Relaxed structures from a DFT study of these cases:
- the (11-22)[1-100] symmetric tilt grain boundary in hcp Ru; pulled along its normal at 0 K with the lateral lattice held, 44-site bicrystal 4.7 Å across at its narrowest with boundaries 13 Å apart
- a perfect crystal of hcp Ru; pulled normal to (11-22) at 0 K with the lateral lattice held and no shear, in its smallest cell

They can include metastable forms, forms that only their symmetry keeps from distorting, and reference structures, such as a clean host or a free molecule. Many lattices were held, and may come from another functional. Learned potentials proposed many of the starting structures, and made any amorphous part.

A periodic cell (44 Ru atoms), relaxed in RPBE with the lattice held, which leaves a tensile stress of 0.1 GPa along z:
44
Lattice="4.7375 0 0 0 5.1058 0 0 0 25.6728" pbc="T T T"
Ru 0.769 2.353 0.004
Ru 1.594 4.906 0.004
Ru 3.958 0.541 1.268
Ru 3.143 3.095 1.267
Ru 1.596 1.258 2.355
Ru 0.767 3.811 2.355
Ru 3.949 1.992 3.55
Ru 3.152 4.545 3.55
Ru 0.787 0.165 4.679
Ru 1.577 2.718 4.679
Ru 3.154 0.911 5.855
Ru 3.947 3.464 5.855
Ru 0.785 1.63 6.989
Ru 1.579 4.183 6.989
Ru 3.155 2.376 8.165
Ru 3.946 4.929 8.166
Ru 1.58 0.55 9.294
Ru 0.784 3.103 9.294
Ru 3.965 1.284 10.489
Ru 3.136 3.837 10.489
Ru 1.589 2 11.577
Ru 0.774 4.553 11.577
Ru 3.138 0.189 12.84
Ru 3.963 2.741 12.84
Ru 1.589 1.999 14.104
Ru 0.774 4.552 14.104
Ru 3.964 1.283 15.192
Ru 3.136 3.836 15.192
Ru 1.58 0.549 16.387
Ru 0.783 3.102 16.387
Ru 3.155 2.376 17.516
Ru 3.945 4.929 17.515
Ru 0.784 1.629 18.692
Ru 1.578 4.182 18.691
Ru 3.153 0.911 19.826
Ru 3.947 3.464 19.826
Ru 0.786 0.165 21.001
Ru 1.576 2.718 21.002
Ru 3.948 1.991 22.13
Ru 3.152 4.544 22.13
Ru 1.596 1.258 23.325
Ru 0.767 3.811 23.325
Ru 3.958 0.541 24.413
Ru 3.142 3.094 24.413

A periodic cell (44 Ru atoms), relaxed in RPBE with the lattice held, which leaves a tensile stress of 13.9 GPa along z:
44
Lattice="4.7375 0 0 0 5.1058 0 0 0 26.443" pbc="T T T"
Ru 0.766 2.347 0.004
Ru 1.592 4.9 0.003
Ru 3.957 0.538 1.303
Ru 3.139 3.091 1.302
Ru 1.593 1.257 2.43
Ru 0.766 3.81 2.43
Ru 3.944 1.99 3.658
Ru 3.152 4.543 3.658
Ru 0.786 0.163 4.821
Ru 1.573 2.716 4.821
Ru 3.154 0.911 6.03
Ru 3.943 3.464 6.03
Ru 0.785 1.63 7.198
Ru 1.574 4.183 7.198
Ru 3.156 2.379 8.407
Ru 3.942 4.932 8.407
Ru 1.576 0.552 9.571
Ru 0.785 3.105 9.571
Ru 3.962 1.284 10.798
Ru 3.135 3.837 10.798
Ru 1.59 2.004 11.926
Ru 0.771 4.556 11.926
Ru 3.136 0.195 13.225
Ru 3.962 2.748 13.224
Ru 1.589 2.003 14.524
Ru 0.771 4.556 14.524
Ru 3.962 1.285 15.652
Ru 3.135 3.838 15.651
Ru 1.575 0.552 16.879
Ru 0.784 3.105 16.879
Ru 3.155 2.379 18.042
Ru 3.942 4.932 18.042
Ru 0.785 1.63 19.251
Ru 1.574 4.183 19.252
Ru 3.153 0.912 20.419
Ru 3.943 3.465 20.42
Ru 0.786 0.163 21.629
Ru 1.573 2.716 21.629
Ru 3.944 1.991 22.792
Ru 3.152 4.544 22.792
Ru 1.593 1.258 24.02
Ru 0.766 3.811 24.02
Ru 3.957 0.539 25.147
Ru 3.139 3.092 25.147

A periodic cell (44 Ru atoms), relaxed in RPBE with the lattice held, which leaves a tensile stress of 24.3 GPa along z:
44
Lattice="4.7375 0 0 0 5.1058 0 0 0 27.2132" pbc="T T T"
Ru 0.765 2.338 0.001
Ru 1.601 4.892 -0.001
Ru 3.964 0.532 1.335
Ru 3.139 3.086 1.334
Ru 1.598 1.256 2.504
Ru 0.768 3.809 2.503
Ru 3.948 1.987 3.765
Ru 3.156 4.54 3.765
Ru 0.789 0.158 4.96
Ru 1.578 2.711 4.96
Ru 3.157 0.909 6.202
Ru 3.947 3.462 6.202
Ru 0.789 1.63 7.405
Ru 1.578 4.183 7.405
Ru 3.158 2.38 8.647
Ru 3.947 4.934 8.646
Ru 1.58 0.552 9.843
Ru 0.787 3.105 9.843
Ru 3.967 1.284 11.104
Ru 3.137 3.837 11.103
Ru 1.596 2.007 12.273
Ru 0.771 4.56 12.272
Ru 3.134 0.202 13.608
Ru 3.97 2.754 13.605
Ru 1.595 2.007 14.942
Ru 0.771 4.56 14.941
Ru 3.967 1.284 16.11
Ru 3.137 3.837 16.11
Ru 1.579 0.552 17.371
Ru 0.787 3.104 17.371
Ru 3.158 2.38 18.567
Ru 3.946 4.934 18.567
Ru 0.788 1.63 19.809
Ru 1.578 4.182 19.809
Ru 3.157 0.909 21.011
Ru 3.947 3.462 21.011
Ru 0.789 0.158 22.253
Ru 1.578 2.711 22.253
Ru 3.948 1.987 23.449
Ru 3.156 4.539 23.449
Ru 1.598 1.255 24.71
Ru 0.768 3.808 24.71
Ru 3.964 0.532 25.879
Ru 3.14 3.085 25.878

A periodic cell (44 Ru atoms), relaxed in RPBE with the lattice held, which leaves a tensile stress of 31.6 GPa along z:
44
Lattice="4.7375 0 0 0 5.1058 0 0 0 27.9833" pbc="T T T"
Ru 1.609 4.888 0.006
Ru 3.968 0.534 1.368
Ru 3.134 3.085 1.373
Ru 1.601 1.261 2.586
Ru 0.763 3.817 2.581
Ru 3.951 1.995 3.879
Ru 3.151 4.545 3.883
Ru 0.783 0.159 5.1
Ru 1.582 2.71 5.105
Ru 3.153 0.91 6.381
Ru 3.949 3.464 6.376
Ru 0.784 1.634 7.612
Ru 1.58 4.184 7.618
Ru 3.152 2.383 8.893
Ru 3.951 4.939 8.889
Ru 1.582 0.549 10.115
Ru 0.782 3.105 10.112
Ru 3.969 1.283 11.403
Ru 3.131 3.832 11.417
Ru 1.597 2.01 12.627
Ru 0.764 4.565 12.618
Ru 3.122 0.208 13.993
Ru 3.977 2.762 13.989
Ru 1.595 2.009 15.359
Ru 0.762 4.563 15.366
Ru 3.968 1.282 16.581
Ru 3.129 3.833 16.568
Ru 1.58 0.548 17.871
Ru 0.781 3.103 17.873
Ru 3.149 2.383 19.094
Ru 3.948 4.938 19.093
Ru 0.782 1.633 20.372
Ru 1.577 4.185 20.368
Ru 3.15 0.91 21.604
Ru 3.946 3.464 21.607
Ru 0.78 0.159 22.882
Ru 1.579 2.711 22.883
Ru 3.947 1.993 24.105
Ru 3.148 4.546 24.104
Ru 1.599 1.262 25.4
Ru 0.761 3.814 25.403
Ru 3.964 0.533 26.614
Ru 3.13 3.086 26.615
Ru 0.754 2.335 27.979

A periodic cell (44 Ru atoms), relaxed in RPBE with the lattice held, which leaves a tensile stress of 33.3 GPa along z:
44
Lattice="4.7375 0 0 0 5.1058 0 0 0 28.7535" pbc="T T T"
Ru 1.627 5.059 0.177
Ru 4.041 0.689 1.297
Ru 3.171 3.198 1.489
Ru 0.769 3.978 2.605
Ru 1.626 1.332 2.77
Ru 4.018 2.11 3.933
Ru 3.186 4.591 4.05
Ru 0.814 0.241 5.177
Ru 1.636 2.732 5.322
Ru 4.002 3.507 6.464
Ru 3.187 0.899 6.615
Ru 0.818 1.66 7.737
Ru 1.635 4.156 7.891
Ru 4.006 4.929 9.026
Ru 3.181 2.311 9.18
Ru 0.817 3.066 10.3
Ru 1.653 0.435 10.433
Ru 3.996 1.214 11.578
Ru 3.135 3.666 11.766
Ru 0.802 4.448 12.872
Ru 1.677 1.845 13.084
Ru 3.999 2.58 14.184
Ru 3.095 0.028 14.572
Ru 0.68 4.4 15.67
Ru 1.554 1.897 15.882
Ru 3.958 1.115 16.989
Ru 3.098 3.768 17.174
Ru 0.704 2.989 18.322
Ru 1.54 0.513 18.452
Ru 3.912 4.864 19.574
Ru 3.089 2.376 19.726
Ru 0.722 1.603 20.861
Ru 1.538 4.212 21.015
Ru 3.908 3.452 22.137
Ru 3.092 0.954 22.287
Ru 0.721 0.179 23.43
Ru 1.543 2.794 23.573
Ru 3.909 2.039 24.702
Ru 3.077 4.663 24.816
Ru 0.732 3.884 25.981
Ru 1.589 1.424 26.146
Ru 3.924 0.646 27.26
Ru 3.054 3.242 27.454
Ru 0.73 2.506 28.574

A periodic cell (44 Ru atoms), relaxed in RPBE with the lattice held, which leaves a tensile stress of 32.9 GPa along z:
44
Lattice="4.7375 0 0 0 5.1058 0 0 0 29.5237" pbc="T T T"
Ru 1.639 0.209 0.247
Ru 4.047 0.936 1.262
Ru 3.146 3.412 1.567
Ru 0.746 4.19 2.611
Ru 1.628 1.499 2.923
Ru 4.019 2.267 3.958
Ru 3.159 4.7 4.23
Ru 0.783 0.345 5.259
Ru 1.631 2.791 5.544
Ru 4.001 3.551 6.574
Ru 3.158 0.892 6.865
Ru 0.79 1.654 7.887
Ru 1.632 4.101 8.181
Ru 4 4.86 9.206
Ru 3.152 2.2 9.497
Ru 0.79 2.95 10.522
Ru 1.651 0.276 10.796
Ru 3.997 1.044 11.832
Ru 3.114 3.458 12.146
Ru 0.777 4.24 13.19
Ru 1.678 1.607 13.5
Ru 4.008 2.335 14.509
Ru 3.085 4.889 15.011
Ru 0.677 4.159 16.022
Ru 1.578 1.685 16.331
Ru 3.978 0.904 17.376
Ru 3.095 3.596 17.69
Ru 0.705 2.828 18.724
Ru 1.565 0.397 19
Ru 3.94 4.752 20.025
Ru 3.091 2.306 20.314
Ru 0.721 1.549 21.341
Ru 1.565 4.208 21.634
Ru 3.933 3.445 22.655
Ru 3.09 0.999 22.949
Ru 0.722 0.24 23.976
Ru 1.57 2.899 24.264
Ru 3.932 2.15 25.292
Ru 3.073 4.822 25.565
Ru 0.725 4.052 26.6
Ru 1.607 1.638 26.912
Ru 3.945 0.859 27.956
Ru 3.044 3.49 28.261
Ru 0.714 2.762 29.277

A periodic cell (44 Ru atoms), relaxed in RPBE with the lattice held, which leaves a tensile stress of 33.6 GPa along z:
44
Lattice="4.7375 0 0 0 5.1058 0 0 0 30.2939" pbc="T T T"
Ru 1.659 0.31 0.312
Ru 4.06 1.071 1.259
Ru 3.16 3.515 1.637
Ru 0.753 4.309 2.668
Ru 1.652 1.598 3.049
Ru 4.034 2.347 4.04
Ru 3.161 4.759 4.396
Ru 0.786 0.401 5.369
Ru 1.646 2.826 5.733
Ru 4.02 3.575 6.717
Ru 3.16 0.894 7.068
Ru 0.79 1.653 8.06
Ru 1.651 4.077 8.408
Ru 4.013 4.826 9.395
Ru 3.153 2.145 9.759
Ru 0.791 2.895 10.729
Ru 1.664 0.2 11.089
Ru 4.019 0.947 12.078
Ru 3.12 3.341 12.461
Ru 0.792 4.14 13.497
Ru 1.689 1.476 13.879
Ru 4.024 2.246 14.82
Ru 3.084 4.799 15.468
Ru 0.682 4.03 16.407
Ru 1.58 1.588 16.789
Ru 3.989 0.791 17.823
Ru 3.09 3.504 18.207
Ru 0.709 2.755 19.195
Ru 1.581 0.343 19.555
Ru 3.957 4.7 20.527
Ru 3.097 2.276 20.89
Ru 0.723 1.527 21.876
Ru 1.583 4.209 22.226
Ru 3.952 3.45 23.217
Ru 3.092 1.025 23.566
Ru 0.728 0.276 24.553
Ru 1.589 2.957 24.915
Ru 3.951 2.209 25.888
Ru 3.079 4.903 26.245
Ru 0.723 4.152 27.235
Ru 1.622 1.758 27.617
Ru 3.952 0.963 28.65
Ru 3.052 3.625 29.027
Ru 0.716 2.862 29.974

A periodic cell (44 Ru atoms), relaxed in RPBE with the lattice held, which leaves a tensile stress of 33.7 GPa along z:
44
Lattice="4.7375 0 0 0 5.1058 0 0 0 30.4865" pbc="T T T"
Ru 1.657 0.306 0.335
Ru 4.058 1.091 1.256
Ru 3.166 3.526 1.657
Ru 0.751 4.333 2.696
Ru 1.651 1.618 3.092
Ru 4.032 2.362 4.075
Ru 3.157 4.771 4.446
Ru 0.782 0.416 5.409
Ru 1.643 2.837 5.785
Ru 4.018 3.585 6.764
Ru 3.155 0.9 7.118
Ru 0.787 1.659 8.11
Ru 1.649 4.08 8.464
Ru 4.012 4.827 9.444
Ru 3.149 2.141 9.821
Ru 0.786 2.893 10.78
Ru 1.662 0.194 11.153
Ru 4.019 0.938 12.137
Ru 3.119 3.33 12.528
Ru 0.796 4.138 13.574
Ru 1.688 1.469 13.973
Ru 4.024 2.256 14.891
Ru 3.081 4.808 15.586
Ru 0.679 4.023 16.506
Ru 1.571 1.587 16.904
Ru 3.985 0.78 17.946
Ru 3.084 3.495 18.335
Ru 0.703 2.751 19.321
Ru 1.579 0.342 19.69
Ru 3.953 4.698 20.652
Ru 3.092 2.277 21.028
Ru 0.716 1.53 22.006
Ru 1.58 4.215 22.36
Ru 3.948 3.455 23.353
Ru 3.087 1.032 23.706
Ru 0.724 0.284 24.689
Ru 1.586 2.969 25.064
Ru 3.949 2.218 26.024
Ru 3.073 4.916 26.396
Ru 0.716 4.173 27.379
Ru 1.615 1.78 27.767
Ru 3.938 0.975 28.812
Ru 3.045 3.644 29.204
Ru 0.71 2.859 30.128

A periodic cell (2 Ru atoms), relaxed in r2SCAN with the lattice held, which leaves a tensile stress of 0.3 GPa along z:
2
Lattice="2.3453 0.7254 1.1434 -2.3453 0.7254 1.1434 0 -3.6045 2.2868" pbc="T T T"
Ru -0.783 -0.176 1.715
Ru 0.783 -1.978 2.858

A periodic cell (2 Ru atoms), relaxed in r2SCAN with the lattice held, which leaves a tensile stress of 16.4 GPa along z:
2
Lattice="2.3453 0.7254 1.1777 -2.3453 0.7254 1.1777 0 -3.6045 2.3554" pbc="T T T"
Ru -0.785 -0.176 1.767
Ru 0.785 -1.978 2.944

A periodic cell (2 Ru atoms), relaxed in r2SCAN with the lattice held, which leaves a tensile stress of 28.5 GPa along z:
2
Lattice="2.3453 0.7254 1.212 -2.3453 0.7254 1.212 0 -3.6045 2.424" pbc="T T T"
Ru -0.785 -0.176 1.818
Ru 0.785 -1.978 3.03

A periodic cell (2 Ru atoms), relaxed in r2SCAN with the lattice held, which leaves a tensile stress of 37.3 GPa along z:
2
Lattice="2.3453 0.7254 1.2463 -2.3453 0.7254 1.2463 0 -3.6045 2.4926" pbc="T T T"
Ru -0.782 -0.176 1.869
Ru 0.782 -1.978 3.116

A periodic cell (2 Ru atoms), relaxed in r2SCAN with the lattice held, which leaves a tensile stress of 43.2 GPa along z:
2
Lattice="2.3453 0.7254 1.2806 -2.3453 0.7254 1.2806 0 -3.6045 2.5612" pbc="T T T"
Ru -0.774 -0.176 1.921
Ru 0.774 -1.978 3.201

A periodic cell (2 Ru atoms), relaxed in r2SCAN with the lattice held, which leaves a tensile stress of 46.8 GPa along z:
2
Lattice="2.3453 0.7254 1.3149 -2.3453 0.7254 1.3149 0 -3.6045 2.6298" pbc="T T T"
Ru -0.762 -0.176 1.972
Ru 0.762 -1.978 3.287

A periodic cell (2 Ru atoms), relaxed in r2SCAN with the lattice held, which leaves a tensile stress of 48.4 GPa along z:
2
Lattice="2.3453 0.7254 1.3492 -2.3453 0.7254 1.3492 0 -3.6045 2.6984" pbc="T T T"
Ru -0.746 -0.176 2.024
Ru 0.746 -1.978 3.373

A periodic cell (2 Ru atoms), relaxed in r2SCAN with the lattice held, which leaves a tensile stress of 48.3 GPa along z:
2
Lattice="2.3453 0.7254 1.3835 -2.3453 0.7254 1.3835 0 -3.6045 2.767" pbc="T T T"
Ru -0.723 -0.176 2.075
Ru 0.723 -1.978 3.459

A periodic cell (2 Ru atoms), relaxed in r2SCAN with the lattice held, which leaves a tensile stress of 47.1 GPa along z:
2
Lattice="2.3453 0.7254 1.4178 -2.3453 0.7254 1.4178 0 -3.6045 2.8356" pbc="T T T"
Ru -0.699 -0.176 2.127
Ru 0.699 -1.978 3.545

A periodic cell (2 Ru atoms), relaxed in r2SCAN with the lattice held, which leaves a tensile stress of 45.4 GPa along z:
2
Lattice="2.3453 0.7254 1.4521 -2.3453 0.7254 1.4521 0 -3.6045 2.9042" pbc="T T T"
Ru -0.677 -0.176 2.178
Ru 0.677 -1.978 3.63

A periodic cell (2 Ru atoms), relaxed in r2SCAN with the lattice held, which leaves a tensile stress of 48.6 GPa along z:
2
Lattice="2.3453 0.7254 1.3664 -2.3453 0.7254 1.3664 0 -3.6045 2.7327" pbc="T T T"
Ru -0.735 -0.176 2.05
Ru 0.735 -1.978 3.416

A periodic cell (2 Ru atoms), relaxed in r2SCAN with the lattice held, which leaves a tensile stress of 48.5 GPa along z:
2
Lattice="2.3453 0.7254 1.3749 -2.3453 0.7254 1.3749 0 -3.6045 2.7499" pbc="T T T"
Ru -0.729 -0.176 2.062
Ru 0.729 -1.978 3.437

A periodic cell (2 Ru atoms), relaxed in PBEsol with the lattice held, which leaves a tensile stress of 0.3 GPa along z:
2
Lattice="2.3317 0.7212 1.1368 -2.3317 0.7212 1.1368 0 -3.5837 2.2735" pbc="T T T"
Ru -0.779 -0.175 1.705
Ru 0.779 -1.967 2.842

A periodic cell (2 Ru atoms), relaxed in PBEsol with the lattice held, which leaves a tensile stress of 17.0 GPa along z:
2
Lattice="2.3317 0.7212 1.1709 -2.3317 0.7212 1.1709 0 -3.5837 2.3417" pbc="T T T"
Ru -0.781 -0.175 1.756
Ru 0.781 -1.967 2.927

A periodic cell (2 Ru atoms), relaxed in PBEsol with the lattice held, which leaves a tensile stress of 29.6 GPa along z:
2
Lattice="2.3317 0.7212 1.205 -2.3317 0.7212 1.205 0 -3.5837 2.4099" pbc="T T T"
Ru -0.781 -0.175 1.807
Ru 0.781 -1.967 3.012

A periodic cell (2 Ru atoms), relaxed in PBEsol with the lattice held, which leaves a tensile stress of 38.8 GPa along z:
2
Lattice="2.3317 0.7212 1.2391 -2.3317 0.7212 1.2391 0 -3.5837 2.4782" pbc="T T T"
Ru -0.778 -0.175 1.859
Ru 0.778 -1.967 3.098

A periodic cell (2 Ru atoms), relaxed in PBEsol with the lattice held, which leaves a tensile stress of 45.0 GPa along z:
2
Lattice="2.3317 0.7212 1.2732 -2.3317 0.7212 1.2732 0 -3.5837 2.5464" pbc="T T T"
Ru -0.77 -0.175 1.91
Ru 0.77 -1.967 3.183

A periodic cell (2 Ru atoms), relaxed in PBEsol with the lattice held, which leaves a tensile stress of 48.9 GPa along z:
2
Lattice="2.3317 0.7212 1.3073 -2.3317 0.7212 1.3073 0 -3.5837 2.6146" pbc="T T T"
Ru -0.76 -0.175 1.961
Ru 0.76 -1.967 3.268

A periodic cell (2 Ru atoms), relaxed in PBEsol with the lattice held, which leaves a tensile stress of 50.9 GPa along z:
2
Lattice="2.3317 0.7212 1.3414 -2.3317 0.7212 1.3414 0 -3.5837 2.6828" pbc="T T T"
Ru -0.745 -0.175 2.012
Ru 0.745 -1.967 3.353

A periodic cell (2 Ru atoms), relaxed in PBEsol with the lattice held, which leaves a tensile stress of 51.0 GPa along z:
2
Lattice="2.3317 0.7212 1.3755 -2.3317 0.7212 1.3755 0 -3.5837 2.751" pbc="T T T"
Ru -0.725 -0.175 2.063
Ru 0.725 -1.967 3.439

A periodic cell (2 Ru atoms), relaxed in PBEsol with the lattice held, which leaves a tensile stress of 49.8 GPa along z:
2
Lattice="2.3317 0.7212 1.4096 -2.3317 0.7212 1.4096 0 -3.5837 2.8192" pbc="T T T"
Ru -0.702 -0.175 2.114
Ru 0.702 -1.967 3.524

A periodic cell (2 Ru atoms), relaxed in PBEsol with the lattice held, which leaves a tensile stress of 48.1 GPa along z:
2
Lattice="2.3317 0.7212 1.4437 -2.3317 0.7212 1.4437 0 -3.5837 2.8874" pbc="T T T"
Ru -0.681 -0.175 2.166
Ru 0.681 -1.967 3.609

A periodic cell (2 Ru atoms), relaxed in PBEsol with the lattice held, which leaves a tensile stress of 46.1 GPa along z:
2
Lattice="2.3317 0.7212 1.4778 -2.3317 0.7212 1.4778 0 -3.5837 2.9556" pbc="T T T"
Ru -0.662 -0.175 2.217
Ru 0.662 -1.967 3.694

A periodic cell (2 Ru atoms), relaxed in PBEsol with the lattice held, which leaves a tensile stress of 50.5 GPa along z:
2
Lattice="2.3317 0.7212 1.3925 -2.3317 0.7212 1.3925 0 -3.5837 2.7851" pbc="T T T"
Ru -0.714 -0.175 2.089
Ru 0.714 -1.967 3.481

A periodic cell (2 Ru atoms), relaxed in PBEsol with the lattice held, which leaves a tensile stress of 50.8 GPa along z:
2
Lattice="2.3317 0.7212 1.384 -2.3317 0.7212 1.384 0 -3.5837 2.768" pbc="T T T"
Ru -0.72 -0.175 2.076
Ru 0.72 -1.967 3.46

A periodic cell (2 Ru atoms), relaxed in RPBE with the lattice held, which leaves a tensile stress of 0.3 GPa along z:
2
Lattice="2.3688 0.7326 1.1548 -2.3688 0.7326 1.1548 0 -3.6405 2.3096" pbc="T T T"
Ru -0.791 -0.178 1.732
Ru 0.791 -1.998 2.887

A periodic cell (2 Ru atoms), relaxed in RPBE with the lattice held, which leaves a tensile stress of 14.5 GPa along z:
2
Lattice="2.3688 0.7326 1.1895 -2.3688 0.7326 1.1895 0 -3.6405 2.3789" pbc="T T T"
Ru -0.793 -0.178 1.784
Ru 0.793 -1.998 2.974

A periodic cell (2 Ru atoms), relaxed in RPBE with the lattice held, which leaves a tensile stress of 25.2 GPa along z:
2
Lattice="2.3688 0.7326 1.2241 -2.3688 0.7326 1.2241 0 -3.6405 2.4482" pbc="T T T"
Ru -0.793 -0.178 1.836
Ru 0.793 -1.998 3.06

A periodic cell (2 Ru atoms), relaxed in RPBE with the lattice held, which leaves a tensile stress of 32.9 GPa along z:
2
Lattice="2.3688 0.7326 1.2587 -2.3688 0.7326 1.2587 0 -3.6405 2.5175" pbc="T T T"
Ru -0.789 -0.178 1.888
Ru 0.789 -1.998 3.147

A periodic cell (2 Ru atoms), relaxed in RPBE with the lattice held, which leaves a tensile stress of 38.0 GPa along z:
2
Lattice="2.3688 0.7326 1.2934 -2.3688 0.7326 1.2934 0 -3.6405 2.5868" pbc="T T T"
Ru -0.781 -0.178 1.94
Ru 0.781 -1.998 3.233

A periodic cell (2 Ru atoms), relaxed in RPBE with the lattice held, which leaves a tensile stress of 41.1 GPa along z:
2
Lattice="2.3688 0.7326 1.328 -2.3688 0.7326 1.328 0 -3.6405 2.6561" pbc="T T T"
Ru -0.77 -0.177 1.992
Ru 0.77 -1.998 3.32

A periodic cell (2 Ru atoms), relaxed in RPBE with the lattice held, which leaves a tensile stress of 42.5 GPa along z:
2
Lattice="2.3688 0.7326 1.3627 -2.3688 0.7326 1.3627 0 -3.6405 2.7253" pbc="T T T"
Ru -0.754 -0.178 2.044
Ru 0.754 -1.998 3.407

A periodic cell (2 Ru atoms), relaxed in RPBE with the lattice held, which leaves a tensile stress of 42.4 GPa along z:
2
Lattice="2.3688 0.7326 1.3973 -2.3688 0.7326 1.3973 0 -3.6405 2.7946" pbc="T T T"
Ru -0.732 -0.178 2.096
Ru 0.732 -1.998 3.493

A periodic cell (2 Ru atoms), relaxed in RPBE with the lattice held, which leaves a tensile stress of 41.3 GPa along z:
2
Lattice="2.3688 0.7326 1.432 -2.3688 0.7326 1.432 0 -3.6405 2.8639" pbc="T T T"
Ru -0.709 -0.178 2.148
Ru 0.709 -1.998 3.58

A periodic cell (2 Ru atoms), relaxed in RPBE with the lattice held, which leaves a tensile stress of 39.8 GPa along z:
2
Lattice="2.3688 0.7326 1.4666 -2.3688 0.7326 1.4666 0 -3.6405 2.9332" pbc="T T T"
Ru -0.688 -0.177 2.2
Ru 0.688 -1.998 3.667

A periodic cell (2 Ru atoms), relaxed in RPBE with the lattice held, which leaves a tensile stress of 42.7 GPa along z:
2
Lattice="2.3688 0.7326 1.38 -2.3688 0.7326 1.38 0 -3.6405 2.76" pbc="T T T"
Ru -0.744 -0.178 2.07
Ru 0.744 -1.998 3.45

A periodic cell (2 Ru atoms), relaxed in RPBE with the lattice held, which leaves a tensile stress of 42.6 GPa along z:
2
Lattice="2.3688 0.7326 1.3887 -2.3688 0.7326 1.3887 0 -3.6405 2.7773" pbc="T T T"
Ru -0.738 -0.178 2.083
Ru 0.738 -1.998 3.472
